| Compound | Case | Functional | Remark | Change in ionization potential relative to the bare film (from the bulk VBM, averaged over both surfaces) [eV] |
|---|---|---|---|---|
| substrate-free Hf$_{0.5}$Zr$_{0.5}$O$_{2}$ film with a thickness of 8 cation layers, cut parallel to the (011) plane of the polar Pca21 crystal | P ∥ c, alternating Hf/Zr planes, 3 H$_{2}$O(ads)/37 Å² on each face | r2SCAN+rVV10 | not checked against measurements; the bare film is only metastable; sensitive to the arrangement of H | 0.42 |